Computed values

PET-OMat-S (machine-learned potential) predicts that In₂GaPAs₂ (space group Imm2) has a bulk elastic modulus of 55 GPa.
Stillinger-Weber (force field) predicts that Cd₂Zn₂Te₃Se (space group Fmm2) has a bulk elastic modulus of 53 GPa.
MACE-MPA-0 (machine-learned potential) gives PbGe₂Si₃C₆ (space group P31m) a bulk elastic modulus of 171 GPa.
WC gives rock-salt SrTe (space group Fm-3m) a bulk elastic modulus of 36 GPa. Experiment gives SrTe (Fm-3m) a bulk modulus of 40 GPa.
SevenNet-l3i5 (machine-learned potential) gives PtPd₃Ni₂Si₃ (space group Amm2) a bulk elastic modulus of 189 GPa.
PET-OMat-S (machine-learned potential) gives Sc₂FeCoO₆ (space group R3) a bulk elastic modulus of 176 GPa.
PET-OMAD-S+D3(BJ) (machine-learned potential) gives HfSn₂S₅Se (space group Cm) a bulk elastic modulus of 44 GPa.
BLYP predicts that Zn₂SO (space group P-4m2) (remark: doubtful: the differences between the cells may be largely numerical noise or rounding) has a bulk elastic modulus of 84 GPa.